First-principles data

TPSS gives LiAu2 (Cmmm) a near-Fermi-level density of states (DOS, window half-width ≈ 0.4 eV) of 0.252 states/eV per atom.
DFT-PBEsol predicts that RuNi3Si8 (P4/mmm) has a near-Fermi-level density of states (DOS, window half-width ≈ 0.4 eV) of 0.258 states/eV per atom.
DFT-PBEsol predicts that tritungsten carbide (Pnma) (-2.4% (010) biaxial strain) has a near-Fermi-level density of states (DOS, window half-width ≈ 0.4 eV) of 0.463 states/eV per atom, an elastic strain energy of 28.97 meV per atom and an average in-plane stress (tensile positive) of -14.55 GPa.
r2SCAN+rVV10 predicts that LiNb2O5 (Pmmn) has a near-Fermi-level density of states (DOS, window half-width ≈ 0.4 eV) of 0.105 states/eV per atom.
When MnAu (distorted CsCl type, P4/mmm) is measured, the ordered moment is 3.5 μB (for Mn). DFT-r2SCAN gives B2 MnAu (Pm-3m) a near-Fermi-level density of states (DOS, window half-width ≈ 0.4 eV) of 0.432 states/eV per atom and a largest atomic spin magnetic moment of 4.178 Bohr magnetons.
r2SCAN+rVV10 gives PdReS4 (Imma) a near-Fermi-level density of states (DOS, window half-width ≈ 0.4 eV) of 0.559 states/eV per atom.
DFT-PBEsol gives Hf2TiNb3N6 (P3m1) (+3% axial strain in the [11-20] direction) a near-Fermi-level density of states (DOS, window half-width ≈ 0.4 eV) of 0.397 states/eV per atom.
DFT-r2SCAN gives V4GaTe8 (F-43m) a near-Fermi-level density of states (DOS, window half-width ≈ 0.4 eV) of 0.414 states/eV per atom, a spin polarization ratio near the Fermi energy of 85.70 % and a largest atomic spin magnetic moment of 1.968 Bohr magnetons.
MS2 predicts that Hf4Nb2CN5 (P-3m1) has a near-Fermi-level density of states (DOS, window half-width ≈ 0.4 eV) of 0.235 states/eV per atom.
DFT-r2SCAN gives HfW2TiO8 (Pmmm) (-0.8% biaxial strain in the (010) plane) a near-Fermi-level density of states (DOS, window half-width ≈ 0.4 eV) of 0.562 states/eV per atom, an elastic strain energy of 2.786 meV per atom and an average in-plane stress (tensile positive) of -4.839 GPa.
DFT-r2SCAN gives Si7Ge3Sn4 (R3m) (at 1.5 GPa) (remark: doubtful) a near-Fermi-level density of states (DOS, window half-width ≈ 0.4 eV) of 0.095 states/eV per atom.
DFT-PBE gives Ti3TaNb4Ru8 (P4mm) (+1% (100) biaxial strain, out-of-plane dimension fixed) a near-Fermi-level density of states (DOS, window half-width ≈ 0.4 eV) of 0.798 states/eV per atom and an average in-plane stress (tensile positive) of 5.010 GPa.